Calculated properties

[PBEsol (partly with r2SCAN force constants) + T-matrix and Boltzmann transport] zinc-blende boron monoarsenide, Ni interstitial defect, neutral, 1e20 defects/cm³ (remark: the same calculation in r2SCAN missed its lab check): average phonon-defect scattering rate at 1.5 THz due to force-constant changes only = 0.50 ns⁻¹, average phonon-defect scattering rate at 2 THz due to force-constant changes only = 1.9 ns⁻¹, average phonon-defect scattering rate at 3 THz due to force-constant changes only = 22 ns⁻¹, average phonon-defect scattering rate at 4 THz due to force-constant changes only = 86 ns⁻¹, average phonon-defect scattering rate at 6 THz due to force-constant changes only = 34 ns⁻¹, average phonon-defect scattering rate at 8 THz due to force-constant changes only = 56 ns⁻¹
[RPBE on rescaled rev-vdW-DF2 geometries] Si-terminated TaSi2(10-12) with one Ta atom 3.3 Å below the surface replaced by Ag (remark: the same calculation in rev-vdW-DF2 missed its lab check on pure metals): substitutional formation energy E_form (Ag supplied by solid silver, Ta removed to solid tantalum) = 3.29 eV, ΔE_seg (this site minus the equivalent site at 4.2 Å depth) = -0.41 eV
[r2SCAN+rVV10] free-standing Hf0.5Zr0.5O2 slab (parent phase: tetragonal P42/nmc, orientation: (110), cation layers: 6), indexed on a 3.6 × 3.6 × 5.2 Å cell, Hf and Zr in alternate planes, 1×2 cell, bare, held to its symmetry (remark: this method missed its lab check; keeps its phase only while its symmetry is held): interlayer relaxation between cation layers 1 and 2 relative to the bulk (numbered from the surface, averaged over both faces) = -3.2 %, interlayer relaxation between cation layers 2 and 3 relative to the bulk (numbered from the surface, averaged over both faces) = 2.4 %, interlayer relaxation between cation layers 3 and 4 relative to the bulk (numbered from the surface, averaged over both faces) = -0.2 %
[PBE0-D3(BJ)//ωB97X-D3(BJ)] electron-attachment-induced fragmentation of vapor-phase AlCl(SH) into Al(SH)⁻ and neutral Cl (remark: not checked against measurements): thermodynamic threshold energy at 0 K = 2.99 eV
[PBEsol (partly with r2SCAN force constants) + T-matrix and Boltzmann transport] gallium(III) nitride, Ga-site Au, charge +1, 3 unpaired electrons, no free-carrier scattering, 1e20 defects/cm³, averaged over directions (remark: the same calculation in r2SCAN missed its lab check on dopants that give free carriers; leaves out scattering by the defect's spin or reorientation; from a small supercell, whose images affect the defect strongly): κ_lat at 300 K with the defects modeled as pure mass disorder = 105 W/m-K
[r2SCAN+rVV10] H2O on Si(100)-(2×1) with each dimer atom capped by a single Cl, coverage 0.85 per nm², intact (remark: not checked against measurements): adsorption energy, defined as E(adsorbate/surface) − E(surface) − E(free adsorbate) = -0.39 eV
[r2SCAN+rVV10] surface obtained by adsorbing 7.7 HCl per nm² on bare a-InGaZnO4, 1.16 nm² cell (remark: a rebuilt layer, which a real surface needn't reach; one patch of a glass that a learned potential made): mean QTAIM (Bader) atomic charge in the starting surface, surface Ga subsequently bonded to 1 added Cl = 1.91 e, mean QTAIM (Bader) atomic charge of surface Ga in the modified surface, 1 added Cl attached = 1.97 e, average initial length of the Ga–O back bonds left unbroken by the modification, for surface Ga atoms that bond to 1 added Cl = 1.858 angstrom, avg. Ga-O back bond length, modified surface, intact bonds, surface Ga with 1 added Cl = 1.885 angstrom
[r2SCAN-D4//ωB97X-D3(BJ)] the gas-phase ion-pair formation e⁻ + MoCl5(AsH3) → MoCl5⁻ + AsH3⁺ + e⁻ (remark: not checked against measurements): thermodynamic threshold energy at 0 K = 6.18 eV
[HSE06] 4H-SiC (P63mc), interstitial H next to interstitial H, net spin 1 μB at charge -1 and 0 μB at charge -2 (remark: one charge is never the lowest (negative U); the pair isn't bound at some charges; such values missed their lab check): emission linewidth at 0 K for electron capture by the -1 charge state = 0.56 eV
[HSE06 (partly with r2SCAN force constants) + T-matrix and Boltzmann transport] bixbyite In2O3 (Ia-3), Al on In's site, S6-symmetric In site, charge +2, no free-carrier scattering, 1e20 defects/cm³ (remark: the same calculation in r2SCAN missed its lab check on dopants that give free carriers; the defect's scattering is probably a little low; rough, as an atom is too loosely held to be harmonic): lattice thermal conductivity κ_L at 200 K = 9.90 W/m-K, lattice thermal conductivity κ_L at 400 K = 6.08 W/m-K, lattice thermal conductivity κ_L at 600 K = 4.62 W/m-K
[r2SCAN] amorphous InGaZnO_x (In/Ga/Zn molar ratio 3/1/2), In atom (bonded to 5 O; 3.95 Å from the defect) at an O vacancy (charge +2; the missing O was bonded to 3 In and 1 Zn; nearest metals Zn at 1.9 Å, In at 2.3 Å, In at 2.4 Å, In at 2.6 Å and In at 3.4 Å) (remark: not checked against measurements; a learned potential made the glass; includes a lasting rearrangement of the glass; without the cell's charged background, about 0.2 eV higher per unit of positive charge; with the core hole its sign may differ): initial-state ΔBE(In 1s) vs. the In mean in the defect-free film = 0.41 eV, defect-induced initial-state shift in the In 1s binding energy of the same atom = -0.12 eV
[rev-vdW-DF2] bilayer of α-In2Se3 (fourfold side down) on α-In2Se3 (fourfold side up) in AcBbA AbBcA stacking, under a vertical pressure of 0.5 GPa, sites lettered from the bottom, anions in capitals (remark: not checked against measurements; a layer's own planes slip at some shifts, so it may keep its form only by symmetry; sensitive to the choice of valence shells): energy (enthalpy) relative to AcBbA BcCaB stacking = 127.87 meV per unit cell, interlayer distance between facing atomic planes = 3.709 angstrom